* Sc3SbSe2 in C2/c: r²SCAN+rVV10 magnetic moment 0.0 μB per atom
* CaLaGe in #194: r²SCAN+rVV10 magnetic moment 0.0 μB per atom
* Cu7Ge in #11: r2SCAN magnetic moment 0.0 μB per atom
* ZrMo2O8 in P-3m1: rev-vdW-DF2 magnetic moment 0.0 μB per atom
* WB4 in #194: PBEsol magnetic moment 0.0 μB per atom
* Cu2BeSiS4 in #82: r²SCAN+rVV10 magnetic moment 0.0 μB per atom
* wollastonite-1A (CaSiO3): r2SCAN magnetic moment 0.0 μB per atom
* BiPd2Te2 in #194: r2SCAN magnetic moment 0.0 μB per atom
* MgSb2Te4 in #166: HSE06+D3 magnetic moment 0.0 μB per atom
* BaIn2 in #74: r²SCAN+rVV10 magnetic moment 0.0 μB per atom
* MgHg2Se2S in #36: r²SCAN+rVV10 magnetic moment 0.0 μB per atom
* CuInOS in C2/m: r2SCAN magnetic moment 0.0 μB per atom
* BiWO4 in Cmcm: r²SCAN+rVV10 magnetic moment 0.0 μB per atom
* AgCdAlTe3 in I-42d: r2SCAN magnetic moment 0.0 μB per atom
* URuGa5 in #123: r2SCAN magnetic moment 0.0 μB per atom
* ordered Sr0.5Ca0.5TiO3 in #38: HSE06 magnetic moment 0.0 μB per atom